DFT results

When the etch step (*O)3GeF + HF(g) + H2O(g) → (*O)2GeF2 + *OH + H2O(g) (HF breaking the Ge-O back bond, with H2O as the proton's relay; Ge in place of the reacting Si atom) on α-cristobalite SiO₂(101) surface with 4.9 single silanols/nm² (supercell cross-section 1.63 nm²) is calculated with rev-vdW-DF2//r2SCAN+rVV10 (remark: not checked against measurements), the E_coads (both molecules before reaction, negative when bound) is -1.33 eV, the rxn energy (sep. reactants → sep. products, best site found) is -0.25 eV and the energy of the adsorbed products relative to the separated reactants is -0.43 eV.
When Ti migration by the interstitial mechanism in diamond cubic Si (Fd-3m) (path: the lowest for long-range travel, charge 0) is calculated with hybrid DFT (HSE06) (remark: an unconfirmed saddle; the same calculation in r2SCAN missed its lab check), the lowest eigenvalue of the saddle-point elastic dipole tensor relative to the orientation-averaged ground state (positive for lattice expansion) is -0.1 eV, the ΔP_2 (ΔP_1 ≤ ΔP_2 ≤ ΔP_3), principal values of the saddle-point elastic dipole minus the orientation-averaged ground-state dipole, positive = expansive is 3.5 eV and the maximum eigenvalue of the elastic dipole difference P_saddle − ⟨P_gs⟩, with ⟨ ⟩ the average over orientations (positive = expansive) is 15.5 eV.